DFT results

monoclinic hafnium dioxide, iridium-for-hafnium substitution, spin magnetic moments of 3 and 2 μB in charge states +2 and +1, respectively, metastable in charge state +1
functional: r2SCAN
remark: the spin is unsure; such energies were too low in their lab check
vertical emission energy for radiative capture of an electron by the defect in charge state +2: 3.42 eV